{"formula": "Sr3Co2N4", "sg": "I4/mmm, #139", "xc": "DFT (r2SCAN)", "mean atomic volume [Å³ per atom]": 17.5}
{"formula": "Ca3Ir(CN)3", "sg": "P63/m, #176", "xc": "DFT (r2SCAN)", "ρ [g cm⁻³]": 4.03, "cohesive energy [eV/atom]": 5.81}
{"formula": "ordered WTe1.5Se0.5", "sg": "R3m, #160", "xc": "r2SCAN+rVV10", "E_exf [meV Å⁻²]": 21.3}
{"formula": "AsF5", "sg": "P63/mmc, #194", "xc": "r2SCAN+rVV10", "ρ [g cm⁻³]": 3.43, "formation energy ΔE_cp relative to the most competing phases [meV atom⁻¹]": -224, "cohesive energy [eV/atom]": 3.50}
{"formula": "CeRh2Al5", "sg": "Immm, #71", "xc": "DFT-PBE", "magnetization M [Bohr magnetons per atom]": 0.09}
{"formula": "Cs2Li2NiO4", "sg": "P-1, #2", "xc": "r2SCAN+rVV10", "ρ [g cm⁻³]": 4.27, "formation energy ΔE_cp relative to the most competing phases [meV atom⁻¹]": 152, "cohesive energy [eV/atom]": 3.76}
{"formula": "cubic Ti2C", "xc": "DFT (r2SCAN)", "mean atomic volume [Å³ per atom]": 13.3}
{"formula": "K3Sc2Sb3", "sg": "C2/m, #12", "xc": "DFT (r2SCAN)", "mean atomic volume [Å³ per atom]": 33.4}
{"formula": "KCu2NbSe4", "sg": "Ama2, #40", "xc": "r2SCAN+rVV10", "magnetization M [Bohr magnetons per atom]": 0.00}
{"formula": "PbGeF8", "sg": "R-3", "xc": "DFT (r2SCAN)", "mean atomic volume [Å³ per atom]": 14.1}
{"formula": "MnV4N5", "sg": "R3m, #160", "xc": "DFT (r2SCAN)", "ρ [g cm⁻³]": 6.42, "cohesive energy [eV/atom]": 5.74, "D(E_F) [per eV per atom]": 0.171}
{"formula": "Nb2InB2", "sg": "P4/mbm", "xc": "DFT (r2SCAN)", "mean atomic volume [Å³ per atom]": 13.2}
{"formula": "Mn3F7", "sg": "P-1, #2", "xc": "r2SCAN+U", "ΔE_f [eV/atom]": -2.87}
{"formula": "Mg3PtAu2Al3", "sg": "P-62m, #189", "xc": "DFT (r2SCAN)", "magnetization M [Bohr magnetons per atom]": 0.00}
{"formula": "V2Zn4O", "sg": "P-3m1, #164", "xc": "DFT (r2SCAN)", "bulk modulus K [GPa]": 113}
{"formula": "Ba2HgCdO4", "sg": "P4/mmm", "xc": "DFT (r2SCAN)", "magnetization M [Bohr magnetons per atom]": 0.00}
{"formula": "Tm4N2S3", "sg": "C2/m, #12", "xc": "DFT (r2SCAN)", "ΔE_f [eV/atom]": -2.29}
{"formula": "HfCoInAl4", "sg": "P4/mmm, #123", "xc": "DFT (r2SCAN)", "G-modulus [GPa]": 71, "Young's modulus (Y) [GPa]": 178}
{"formula": "Sr4MnO5", "sg": "R3m, #160", "xc": "r2SCAN+U", "maximum local magnetic moment [μ_B]": 3.80, "magnetization [T]": 0.00, "energy change from FM to the most stable non-FM ordering [meV per magnetic atom]": -56.6}
{"formula": "NaSrBi", "sg": "F-43m", "xc": "r2SCAN+rVV10", "ρ [g cm⁻³]": 4.62, "formation energy ΔE_cp relative to the most competing phases [meV atom⁻¹]": 71, "cohesive energy [eV/atom]": 2.72}
{"formula": "Hf2Al3C4", "sg": "P63/mmc, #194", "xc": "DFT-PBE", "mean atomic volume [Å³ per atom]": 11.9}
{"formula": "Ag2InGaS4", "sg": "I-4", "xc": "r2SCANh", "calculated bandgap energy [eV]": 1.84}
{"formula": "NaScSnF6", "sg": "C2/c, #15", "xc": "DFT (r2SCAN)", "ρ [g cm⁻³]": 3.55, "formation energy ΔE_cp relative to the most competing phases [meV atom⁻¹]": 59, "cohesive energy [eV/atom]": 4.84}
{"formula": "eulytite (Bi4Si3O12)", "xc": "DD-r2SCANH with spin-orbit coupling", "lowest direct band-to-band transition energy minus band gap in DD-r2SCANH [eV]": 0.07}